Calculated properties

AM05 predicts that the sodium aluminum hydride Na2AlH5 (space group P4/mmm) (biaxially strained by +3.6% in the (110) plane, cell otherwise fixed) has an electron effective mass m* of 0.43 m_0.

DFT (PBEsol) gives the magnesium cadmium sulfide MgCd5S6 (space group C222) an electron effective mass m* of 0.15 m_0.

r2SCAN+D3(BJ) predicts that C6H7NO3 (space group P21/m) has an electron effective mass m* of 2.78 m_0.

MS1 gives CaBr2 (space group R-3m) (on the lattice of SrBr2) an electron effective mass m* of 0.41 m_0.

PBEsol+D3 predicts that BiBa2Sb3S8 (space group Cm) has an electron effective mass m* of 0.27 m_0.

r2SCAN+rVV10 predicts that AlScYLaO6 (space group R3) (uniaxial ε_[11-20] = -1.5%, ε⊥ = 0) (remark: doubtful) has an electron effective mass m* of 3.29 m_0.

DFT (PBEsol) gives the aluminum titanium oxide Al2Ti2O7 (space group C2/c) (+0.75% [001] uniaxial strain) an electron effective mass m* of 2.43 m_0.

rVV10 gives Nb2TaSe6H3 (space group Cc) an electron effective mass m* of 0.64 m_0.

HSE06+D3 gives C10H6S2 (space group P-1) an electron effective mass m* of 1.55 m_0.

r2SCAN meta-GGA gives Ga2In2P3As (space group Pm) ((001)-plane biaxial strain: -0.75%) an electron effective mass m* of 0.09 m_0.

Measurements on unstrained SiC (alpha, wurtzite, P63mc) find an electron mass of 0.6 m_e (300 K). DFT-LDA gives 8H-SiC (space group P63mc) (-1.6% biaxial strain in the (11-20) plane) an electron effective mass m* of 0.38 m_0.

WC gives magnesium telluride (MgTe) (space group F-43m) (at 4.5 gigapascals) an electron effective mass m* of 0.36 m_0.